DFT results

With r2SCAN, we obtain for Ba3ZrTi2O9 [P6_3/mmc] a ρ of 5.88 g cm⁻³, a decomposition energy (negative if stable) of 5 meV per atom and a cohesion energy of 6.58 eV per atom.

With r2SCAN, we obtain for Zr6O2N [P-31m] a surface energy of the most stable facet and termination of 1.46 J/m2 and a work function Φ for the most stable facet and termination of 4.06 eV.

Calculations on NaNi6Ge4 [R-3m] with r2SCAN yield an average volume per atom of 12.7 Å³ per atom.

Calculations on AgAl7W12O48 [P1] with r2SCAN yield a formation energy per atom of -2.45 eV per atom.